Computed values

Formula	Symmetry	System	Method	Remark	Specific surface energy [J/m^2]
NiAu	P4/nmm	(101) slab, 10.4 Å thick film	PBEsol	-	1.60
Mg2Si	P-62m	(10-10) slab, 6.1 Å thick film	HSE06	doubtful: it includes the strain energy of another functional's geometry	1.02
Ba3In2Ge4	C2/m	(001) slab, 17.4 Å thick film	r2SCAN	-	0.53
MnFeNi2	R3m	(11-20) slab, 3.7 Å thick film	SevenNet-l3i5 (machine-learned potential)	-	2.10
WFe2Ni	I-4m2	(100) slab, 3.6 Å thick film	SevenNet-l3i5 (machine-learned potential)	-	2.40
ZrRh3Ge2	P63/mmc	(10-10) slab, 7.3 Å thick film	PBEsol	-	2.10
Sr2Ga2Ge	C2/m	(010) surface, 4.2 Å film	PBEsol	-	0.76
LaIrGe2	Cmcm	(001) slab, 6.6 Å thick film	PBEsol	-	1.23
SrAgBi	R-3m	(11-20) slab, 10.0 Å thick film	PBEsol	-	0.62
Sr4Ag	I4/m	(001) surface, 8.1 Å film	r2SCAN+D3(BJ)-ATM+SOC	doubtful: it includes the strain energy of another functional's geometry	0.54
Cs2HfCl4Br2	C2/m	(110) slab, 12.7 Å thick film	revTPSS	doubtful: it includes the strain energy of another functional's geometry	0.08
HfRhNiZn	I-4m2	(100) slab, 6.0 Å thick film	MACE-MPA-0 (machine-learned potential)	-	1.59